With Boltzmann equation in PET-MAD, on a structure that the potential relaxed and DFT didn't, we obtain for ScBO3 (R-3c) (temperature: 300) a mean lattice thermal conductivity at 300 K by the Boltzmann equation in a learned potential of 16.38 W/(m K), a lattice thermal conductivity in its best direction at 300 K by the Boltzmann equation in a learned potential of 17.00 W/(m K), a lattice thermal conductivity in its worst direction at 300 K by the Boltzmann equation in a learned potential of 16.08 W/(m K), a ratio of the best direction's lattice thermal conductivity to the worst's at 300 K by the Boltzmann equation in a learned potential of 1.06, a mean lattice thermal conductivity with one isotope of each element at 300 K by the Boltzmann equation in a learned potential of 16.53 W/(m K) and a mean width of the phonons, as a share of their frequency, at 300 K by the Boltzmann equation in a learned potential of 1.24 %. With r²SCAN, we obtain for the nickel oxide NiO2 (R-3m, No. 166) a density of 4.89 g/cm³ and a cohesive energy of 4.33 eV/atom. Calculations on Ta7Nb11Te24 (Pm) with r²SCAN, from the Fermi surface yield a mean plasma frequency of 1.71 eV. With r²SCAN, we obtain for NbVTc2 (Fm-3m) a shear modulus of 123 GPa and a Young's modulus of 318 GPa. With r²SCAN, we obtain for Y5Si3O12N (P2_1/m, No. 11) an electrons' distance to the next band at their edge of 0.32 eV, a holes' least distance to the next band, among the states near their edge of 0.00 eV, a hole mass in the lightest direction of 4.97 mₑ, a hole mass in the heaviest direction of 36.05 mₑ, a distance from the holes' edge to the other spin's of 0.00 eV and a holes' distance to the next band at their edge of 0.14 eV. With r²SCAN, we obtain for the W-Al compound W5Al3 (P4/mmm, No. 123) a density of 13.48 g/cm³, an energy above competing phases of 183 meV/atom, a cohesive energy of 6.26 eV/atom and a states at Fermi level of 0.78 per eV per atom. Calculations on Ga2SrAs2O (R3m, No. 160) with r²SCANh yield a theoretical least direct gap of 1.89 eV, a theoretical band gap with spin-orbit coupling of 1.78 eV, a density of 5.10 g/cm³ and an energy above competing phases of 20 meV/atom. With r²SCAN, we obtain for the Tb-Ta-Fe-Al compound TbTa4Fe10Al5 (I4/mmm, No. 139) a bulk modulus of 127 GPa. With vdW-DF-cx, we obtain for the niobium selenide Nb3Se2 (I4/mmm, No. 139) a density of 7.61 g/cm³, an energy above competing phases of 33 meV/atom and a states at Fermi level of 0.40 per eV per atom. Calculations on the scandium technetium boride Sc5Tc3B4 (Pmmm, No. 47) with r²SCAN yield a volume of 14 Å³/atom. Calculations on the barium mercury cadmium antimonide BaHgCdSb2 (Pnma, No. 62) (temperature: 600, bands: hse06, carriers: electrons, doping: 19) with AMSET without the carriers' screening of phonons (r²SCAN's bands fitted to HSE06's, with spin-orbit coupling) yield a Seebeck coefficient with 10¹⁹ electrons per cm³ at 600 K by AMSET of -218 μV/K, a peak power factor with electrons at 600 K by AMSET of 17.0 μW/(cm K²), a peak power factor with electrons at 600 K by AMSET along the best axis of 41.8 μW/(cm K²), a ratio of the best axis's peak power factor with electrons at 600 K by AMSET to the worst axis's at that doping of 8.0 and a peak figure of merit with electrons at 600 K for an assumed lattice of 0.56. Calculations on the tantalum sulfide TaS (P-6m2, No. 187) with G0W0 from r²SCAN yield a lifetime of electrons at 2 eV by G0W0 of 5.4 fs, an inelastic mean free path of electrons at 2 eV by G0W0 of 3.2 nm, an inelastic mean free path of electrons at 5 eV by G0W0 of 1.0 nm, a lifetime of holes at 2 eV by G0W0 of 10.9 fs and an inelastic mean free path of holes at 2 eV by G0W0 of 4.4 nm. Calculations on the scandium beryllium silicide ScBeSi (P6_3/mmc, No. 194) (spin-orbit: if heavy) with r²SCAN with the coupling to phonons yield a Sommerfeld coefficient γ in r2SCAN, with any correction for spin-orbit coupling of 3.81 mJ/(mol K²). With phonons at Γ and the response to a field (r²SCAN+rVV10), we obtain for BiScGe2Te6 (R3) (temperature: 600, bands: hse06, carriers: electrons, doping: 19) a static permittivity, as AMSET was given it of 18.3 and a polar phonon's effective energy of 16 meV. Calculations on the dysprosium scandium tantalum nitride DySc2Ta3N6 (P6_3/mcm, No. 193) with r²SCAN yield a volume of 11 Å³/atom. Calculations on the lithium strontium bismuth telluride Li6SrBi2Te (R3m, No. 160) with HSE06+D3 yield a formation energy of -1.0 eV/atom. With r²SCAN, we obtain for the titanium tin oxide TiSnO3 (I4, No. 79) a formation energy of -2.5 eV/atom. Calculations on Li2GeSe3 (Amm2) with DD-r²SCANH with spin-orbit coupling yield an excess of the least direct gap over the band gap by DD-r2SCANH of 0.08 eV. Calculations on LiGaSi2As4 (I-42m) with HSE yield a highest vibration at Γ, without the longitudinal shift, in HSE06 of 480 cm⁻¹, a strength of the strongest infrared line in HSE06 of 680 km/mol per formula unit, a strength per volume of all the infrared lines in HSE06 of 9.90 km/mol per Å³, a share of the strongest infrared line in the strength of all, in HSE06 of 40 % and a frequency of the strongest infrared line in HSE06 of 372 cm⁻¹. With r²SCAN with spin-orbit coupling, we obtain for In2CaAs2Se2S2 (R-3m, No. 166) an inversion energy by r2SCAN (negative if inverted) of -0.29 eV. Calculations on the scandium molybdenum nitride Sc3MoN4 (Pm-3m, No. 221) with r²SCAN yield a volume of 11 Å³/atom. With r²SCAN, we obtain for the lanthanum zinc silicide LaZn3Si (I4mm, No. 107) a volume of 19 Å³/atom. Calculations on the strontium manganese oxide Sr4Mn3O10 (Cmce, No. 64) with r²SCAN+U yield a theoretical least direct gap of 2.60 eV. With DD-r²SCANH, we obtain for cubic Mg3P2 a theoretical band gap of 2.7 eV. In the lab, it shows a band gap of 1.6 eV (approximate value). With r²SCAN, we obtain for the strontium tantalum oxide Sr4Ta3O10 (I4/mmm, No. 139) a net magnetic moment of 0.0 μB/atom. With r²SCAN, we obtain for TlSbO2 (I-4, No. 82) a shear modulus of 10 GPa and a Young's modulus of 24 GPa. Calculations on the rubidium barium phosphide RbBaP (Pbcn, No. 60) with r²SCAN+rVV10 yield a density of 4.01 g/cm³, an energy above competing phases of 23 meV/atom and a cohesive energy of 3.08 eV/atom. Calculations on BaCu2O2 (I41/amd) (temperature: 300) with derived from AMSET without the carriers' screening of phonons (r²SCAN's bands fitted to HSE06's, with spin-orbit coupling), and from the phonons' Boltzmann equation (r²SCAN+U) yield a peak figure of merit with electrons at 900 K for the lattice scaled from 300 K of 0.23. Calculations on the cesium tantalum telluride CsTa3Te3 (P2_1/m, No. 11) with rev-vdW-DF2 yield a density of 8.20 g/cm³, an energy above competing phases of 23 meV/atom and a states at Fermi level of 0.59 per eV per atom. With strained cells' stresses (r²SCAN+rVV10), we obtain for Bi2Al2NaRbSb6 (Pmn2_1, No. 31) (temperature: 600, bands: hse06, carriers: electrons, doping: 19) a longitudinal modulus, as AMSET was given it of 47 GPa. With r²SCAN, we obtain for Cu3Ag3P2S8 (P1, No. 1) a volume of 19 Å³/atom. Calculations on BaSnP2 (I-42d) (temperature: 600, bands: hse06, carriers: electrons, doping: 19) with AMSET without the carriers' screening of phonons (r²SCAN's bands fitted to HSE06's, with spin-orbit coupling) yield a mobility of electrons at 600 K by AMSET of 6 cm²/(V s), a mobility of electrons at 600 K by AMSET along the second-best axis of 8 cm²/(V s), a share of polar phonons in the pure crystal's scattering of electrons at 600 K of 76 %, a rate at which polar phonons scatter electrons in the pure crystal at 600 K of 228.8 per ps, a mobility with 10¹⁹ electrons per cm³ at 600 K by AMSET of 6 cm²/(V s) and a conductivity with 10¹⁹ electrons per cm³ at 600 K by AMSET of 10 S/cm.